First-principles data

single cobalt adatom on the (111) surface of copper whose outermost layer is 25 at.% cobalt / transition-state theory on r2SCAN+rVV10 with PBEsol's prefactor (remark: not checked against measurements; the saddle is unconfirmed; the added element's arrangement is assumed; only a scale, as the barrier is under 3 kT) / adatom hop rate per path along the easy diffusion direction at 400 °C 1.4e+11 s⁻¹
individual chlorine atom on otherwise adsorbate-free silicon (100) with rows of buckled dimers forming a p(2×2) structure / transition-state theory on HSE06//r2SCAN+rVV10 with r2SCAN+rVV10's prefactor (remark: the same calculation in r2SCAN+rVV10 missed its lab check on barriers) / adatom hop rate per path along the easy diffusion direction at 25 °C 1.8e-10 s⁻¹ / adatom hop rate per path along the easy diffusion direction at 100 °C 5.5e-06 s⁻¹ / adatom hop rate per path along the easy diffusion direction at 250 °C 0.70 s⁻¹ / adatom hop rate per path along the easy diffusion direction at 400 °C 470 s⁻¹
single Sb adatom on 1L-MoTe$_{2}$ / transition-state theory on PBEsol (remark: the same calculation in r2SCAN+rVV10 missed its lab check on barriers; the search for paths was incomplete; the prefactor is assumed, and may be tenfold off) / adatom hop rate per path along the easy diffusion direction at 25 °C 5.9e+09 s⁻¹ / adatom hop rate per path along the easy diffusion direction at 100 °C 3e+10 s⁻¹ / adatom hop rate per path along the easy diffusion direction at 250 °C 2.1e+11 s⁻¹ / adatom hop rate per path along the easy diffusion direction at 400 °C 6.4e+11 s⁻¹
a single Ta adatom on monolayer h-BN / transition-state theory on PBEsol with r2SCAN+rVV10's prefactor (remark: the same calculation in r2SCAN+rVV10 missed its lab check on barriers; functionals disagree on its spin) / adatom hop rate per path along the easy diffusion direction at 25 °C 5.4e+06 s⁻¹ / adatom hop rate per path along the easy diffusion direction at 100 °C 5.3e+07 s⁻¹ / adatom hop rate per path along the easy diffusion direction at 250 °C 7.3e+08 s⁻¹ / adatom hop rate per path along the easy diffusion direction at 400 °C 3.1e+09 s⁻¹
one platinum atom adsorbed on a 1T-phase SnS$_{2}$ monolayer / transition-state theory on PBEsol with r2SCAN+rVV10's prefactor (remark: the same calculation in r2SCAN+rVV10 missed its lab check on barriers) / adatom hop rate per path along the easy diffusion direction at 25 °C 9.4e-17 s⁻¹ / adatom hop rate per path along the easy diffusion direction at 100 °C 5.7e-11 s⁻¹ / adatom hop rate per path along the easy diffusion direction at 250 °C 0.00023 s⁻¹ / adatom hop rate per path along the easy diffusion direction at 400 °C 1.0 s⁻¹
isolated Ti(ads) on biaxially strained Al(111) (ε = −3%, compressive) / transition-state theory on r2SCAN+rVV10 (remark: not checked against measurements; functionals disagree on its spin; only a scale, as the barrier is under 3 kT) / adatom hop rate per path along the easy diffusion direction at 25 °C 1.9e+11 s⁻¹ / adatom hop rate per path along the easy diffusion direction at 100 °C 3.3e+11 s⁻¹ / adatom hop rate per path along the easy diffusion direction at 250 °C 6.4e+11 s⁻¹ / adatom hop rate per path along the easy diffusion direction at 400 °C 9.2e+11 s⁻¹
single Rh adatom on 1L-MoSe$_{2}$ / transition-state theory on PBEsol with r2SCAN+rVV10's prefactor (remark: the same calculation in r2SCAN+rVV10 missed its lab check on barriers) / adatom hop rate per path along the easy diffusion direction at 25 °C 0.00044 s⁻¹ / adatom hop rate per path along the easy diffusion direction at 100 °C 0.84 s⁻¹ / adatom hop rate per path along the easy diffusion direction at 250 °C 4600 s⁻¹ / adatom hop rate per path along the easy diffusion direction at 400 °C 550000 s⁻¹